Pd₂NbTi in P4/mmm was studied in MACE-MPA-0 (machine-learned potential), where its minimum optical phonon frequency ω_min at the Γ point (imaginary modes negative) equals 112.2 cm-1.

GaAl3N4 in C2/m (at 4 GPa) was studied in DFT-r2SCAN, where its minimum optical phonon frequency ω_min at the Γ point (imaginary modes negative) equals 207.6 cm-1, its lattice thermal conductivity (κxx + κyy + κzz)/3 at 300 K equals 30.37 W m-1 K-1 and its mean κ_lat of the monoisotopic crystal at T = 300 K equals 30.63 W m-1 K-1.

Within DFT-r2SCAN, Ru₄Sr₂Ge₂AsP in Amm2 (-2% biaxial strain in the (100) plane) is found to have a minimum optical phonon frequency ω_min at the Γ point (imaginary modes negative) of 113.3 cm-1.

Sc₂O₂Se in P3̄m1 (-1% uniaxial strain along [0001]) was studied in DFT-PBEsol, where its minimum optical phonon frequency ω_min at the Γ point (imaginary modes negative) equals 154.6 cm-1.